Computed values

We ran LC-ωPBE on a Ge dangling bond (backed by two Si and one Ge) near the interface of SiO2 on relaxed Si0.5Ge0.5(001) (0.9 Å into the Si0.5Ge0.5 from interface 1, total charge 0, reaction: Ge• + NH3 → Ge-NH2 + H) (remark: one path at one site in one model; the bonds that change differ from those named; the released atom ends up bonded, not free; not checked against measurements) and found that its ETS − E(DB⁰) − E(NH₃, gas) is 1.30 eV and its final-state energy on the reaction path, measured from the unreacted neutral dangling bond and isolated NH₃ is 1.08 eV.
We ran RPBE on a near-interface Ge dangling bond backed by three Ge, GeO₂ on Ge(001) (1.5 Å into the Ge from interface 2, total charge 0, reaction: Ge• + NH3 → Ge-NH2 + H) (remark: one path at one site in one model; the bonds that change differ from those named; the released atom ends up bonded, not free; an end point may not be fully relaxed; may include a change elsewhere in the stack; not checked against measurements) and found that its ETS − E(DB⁰) − E(NH₃, gas) is 2.21 eV and its final-state energy on the reaction path, measured from the unreacted neutral dangling bond and isolated NH₃ is 1.31 eV.